Computed values

Crystal & Symmetry & Case & Method & Result \\
\hline
Al4As3N & Amm2 & - & r²SCAN & largest As–ligand distance in the first coordination shell 2.490 angstrom \\
Al3AsNP & Imm2 & at 5 GPa & r²SCAN & largest As–ligand distance in the first coordination shell 2.357 angstrom; relative volume change -4.248 % \\
Al3AsPSb & Cm & at 1 GPa & r²SCAN & largest As–ligand distance in the first coordination shell 2.465 angstrom; relative volume change -1.334 % \\
AsF4 & P1 & at 4.5 GPa & rVV10 & largest As–ligand distance in the first coordination shell 2.074 angstrom; relative volume change -16.34 % \\
AlAs2In3Sb2 & C2 & at 0.5 GPa & HSE06 & largest As–ligand distance in the first coordination shell 2.658 angstrom; relative volume change -0.906 % \\
As3PSc4 & Cmmm & -1.5% uniaxial strain along [010] & r²SCAN & largest As–ligand distance in the first coordination shell 2.751 angstrom; mean ε_trans 0.225 % \\
Al4AsNP2 & Pmm2 & +0.5% uniaxial strain along [001] & r²SCAN & largest As–ligand distance in the first coordination shell 2.395 angstrom \\
AsBe2P3Sn2 & C2 & +2.4% biaxial strain in the (001) plane & r²SCAN & largest As–ligand distance in the first coordination shell 2.294 angstrom; ε⊥ (normal to the (001) plane) -1.454 % \\
AlAsGaSb & Pmm2 & - & r²SCAN & largest As–ligand distance in the first coordination shell 2.510 angstrom \\
BAlAs2 & Pmm2 & +1.5% biaxial strain in the (001) plane & HSE06 & largest As–ligand distance in the first coordination shell 2.440 angstrom; ε⊥ (normal to the (001) plane) -1.144 % \\
As8GeSe8Sn7 & P2 & at 4 GPa & r2SCAN+D3(BJ) & largest As–ligand distance in the first coordination shell 2.617 angstrom; relative volume change -11.54 % \\
monoclinic SiAs & C2/m & at 6 GPa & r2SCAN+D3(BJ) & largest As–ligand distance in the first coordination shell 2.369 angstrom; relative volume change -13.00 % \\
Al3AsGa2P4 & Imm2 & -1.2% biaxial strain in the (010) plane & r²SCAN & largest As–ligand distance in the first coordination shell 2.423 angstrom; ε⊥ (normal to the (010) plane) 0.709 % \\
Al2As2Cs2S & C2/m & at 8 GPa & HSE06 & largest As–ligand distance in the first coordination shell 2.455 angstrom; relative volume change -17.20 % \\
AlAsInP & Pmm2 & -0.75% uniaxial strain along [001] & HSE06 & largest As–ligand distance in the first coordination shell 2.605 angstrom; mean ε_trans 0.254 % \\
As2OSSe & P1 & - & r2SCAN+D3(BJ) & largest As–ligand distance in the first coordination shell 2.497 angstrom \\
As2CaSrZn & Cmc21 & -0.8% biaxial strain in the (100) plane & HSE06 & largest As–ligand distance in the first coordination shell 3.191 angstrom; ε⊥ (normal to the (100) plane) 0.433 % \\
In5GaAs2Sb4 & C2 & +3% biaxial strain in the (001) plane & r²SCAN & largest As–ligand distance in the first coordination shell 2.733 angstrom; ε⊥ (normal to the (001) plane) -2.436 % \\
AsGa3InP3 & Amm2 & -0.5% uniaxial strain along [001] & HSE06 & largest As–ligand distance in the first coordination shell 2.483 angstrom; mean ε_trans 0.158 % \\
As2Se3 (arsenic(III) selenide) & C2/m & +3% uniaxial strain along [100] & r2SCAN+D3(BJ) & largest As–ligand distance in the first coordination shell 2.864 angstrom; mean ε_trans -0.383 % \\
AsCd2Ge2P3 & C2 & -1% uniaxial strain along [100] & HSE06 & largest As–ligand distance in the first coordination shell 2.640 angstrom; mean ε_trans 0.299 % \\
TaMoAs2 & Imm2 & +2% biaxial strain in the (100) plane & r²SCAN & largest As–ligand distance in the first coordination shell 2.637 angstrom; ε⊥ (normal to the (100) plane) -1.519 % \\
AlAs2B4Sb3 & Imm2 & +2.25% uniaxial strain along [001] & r²SCAN & largest As–ligand distance in the first coordination shell 2.208 angstrom; mean ε_trans -0.463 % \\
BiAsSe & C2/m & at 2 GPa & r2SCAN+D3(BJ) & largest As–ligand distance in the first coordination shell 2.454 angstrom; relative volume change -4.401 % \\